DFT results

CaIrSn (P4/nmm, No. 129) by PET-OMat-S (machine-learned potential) => bulk modulus 65 GPa
Bi₂S₂Se (Immm, No. 71) by PBEsol => bulk modulus 40 GPa
HfRh₂Cu (Fm3̄m, No. 225) by SevenNet-l3i5 (machine-learned potential) => bulk modulus 178 GPa
TiRuGe (P6₃/mmc, No. 194) by PBEsol => bulk modulus 203 GPa
GaSnSb (P3̄m1, No. 164) by PBEsol => bulk modulus 46 GPa
ScZrMo4 (F-43m) by PBEsol => bulk modulus 188 GPa
Ti₄AgZn (P4/mmm, No. 123) by MACE-MPA-0 (machine-learned potential) (remark: doubtful: it relaxed to a cell whose proportions differ from the given one's by over 8%) => bulk modulus 114 GPa
TiPtSi (P6₃mc, No. 186) by r2SCAN => bulk modulus 174 GPa